Simulation summary

According to rev-vdW-DF2, orthorhombic CuNiO4 (Amm2) has a formation energy per atom of -0.46 eV/atom. At the r2SCAN level, SnGeBi2Sb2S8 (P2) (remark: doubtful: it includes the strain energy of another functional's geometry) shows a formation energy per atom of -0.26 eV/atom. According to PBE, clinopyroxene GeMgO3 (remark: doubtful: it includes the strain energy of another functional's geometry) has a formation energy per atom of -2.12 eV/atom. As measured, GeMgO3 (phase not stated) has a formation enthalpy of -1208.3 kJ/mol (298 K). At the LDA level, hexagonal NbS8W3 (P-6m2) (remark: doubtful: it includes the strain energy of another functional's geometry) shows a formation energy per atom of -1.07 eV/atom. At the PBE level, rock-salt CaSe (Fm-3m) shows a formation energy per atom of -2.02 eV/atom. Experiment gives it a formation enthalpy of -368.2 kJ/mol (B1, 298.15 K). According to PBE, Ag2ZnO4 (I41/amd) (remark: doubtful: it includes the strain energy of another functional's geometry) has a formation energy per atom of -0.35 eV/atom. At the PBE level, tetragonal Ba2BiNbO6 (P4/mmm) shows a formation energy per atom of -2.33 eV/atom. At the PBEsol level, orthorhombic GeO3Zr (Amm2) (remark: doubtful: it includes the strain energy of another functional's geometry) shows a formation energy per atom of -2.39 eV/atom. At the PBE level, monoclinic MnN2Sn (C2/m) (remark: doubtful) shows a formation energy per atom of 0.28 eV/atom. At the r2SCAN level, orthorhombic BaHfO6PbSr (Pmm2) (remark: doubtful: it includes the strain energy of another functional's geometry) shows a formation energy per atom of -2.83 eV/atom. According to PBE, rhombohedral Ir4Li2ScTa (R-3m) has a formation energy per atom of -0.56 eV/atom. At the PBE+D3 level, tetragonal InP2PbRb (P-4m2) shows a formation energy per atom of -0.08 eV/atom. According to MACE-MPA-0 (machine-learned potential), MgB2Ge2 (Pnnm) has a formation energy per atom of 0.27 eV/atom. At the SevenNet-l3i5 (machine-learned potential) level, monoclinic O7SSi2Sn2 (Cm) shows a formation energy per atom of -1.75 eV/atom. According to SevenNet-0 (machine-learned potential), hexagonal AgCuLi2S2 (P-6m2) has a formation energy per atom of -0.56 eV/atom. At the PBE+U level, orthorhombic Li2MnO3Rb (Pmmn) shows a formation energy per atom of -1.83 eV/atom. At the SevenNet-l3i5+D3(BJ) (machine-learned potential) level, Sr2TiSnO6 (P4/mmm) shows a formation energy per atom of -2.77 eV/atom. At the MACE-MPA-0 (machine-learned potential) level, tetragonal Li2PbSn (P4/mmm) shows a formation energy per atom of -0.29 eV/atom. According to PBEsol, orthorhombic CoFeNi2 (Pmmm) (remark: not the ground state) has a formation energy per atom of 0.09 eV/atom. At the SevenNet-l3i5+D3(BJ) (machine-learned potential) level, monoclinic HfO4Sn (P2/c) shows a formation energy per atom of -2.62 eV/atom. According to PBEsol, Ti6O (P-31m) has a formation energy per atom of -0.87 eV/atom. At the PET-OMAD-S (machine-learned potential) level, a two-dimensional (2D) nanosheet of PPbTe3 shows a formation energy per atom of -0.05 eV/atom. According to SevenNet-0 (machine-learned potential), trigonal Mg3O2S (P-3m1) has a formation energy per atom of -2.08 eV/atom. At the r2SCAN level, TaSiCSn (P3m1) (remark: doubtful: it includes the strain energy of another functional's geometry) shows a formation energy per atom of 0.51 eV/atom. At the PET-MAD-S 1.6 (machine-learned potential) level, orthorhombic AsIn5N4 (Imm2) shows a formation energy per atom of -0.07 eV/atom. At the r2SCAN level, rhombohedral Ba3CaO8 (R-3) (remark: doubtful: it includes the strain energy of another functional's geometry) shows a formation energy per atom of -1.95 eV/atom. According to MS2, ThCr2Si2-type As2BaPd2 (initial symmetry I4/mmm) (remark: doubtful: it includes the strain energy of another functional's geometry) has a formation energy per atom of -0.76 eV/atom. According to r2SCAN, tetragonal InPS4 (I-4) has a formation energy per atom of -0.52 eV/atom. According to PBEsol, monoclinic HfSe2Te2Ti (P2/m) has a formation energy per atom of -0.97 eV/atom. According to optB88-vdW, hexagonal AsBiI2Pb (P-6m2) has a formation energy per atom of -0.31 eV/atom. At the PBEsol level, monoclinic AlGaTe3 (C2/m) shows a formation energy per atom of -0.27 eV/atom. At the r2SCAN level, rhombohedral B3InSb4 (R3m) shows a formation energy per atom of 0.35 eV/atom.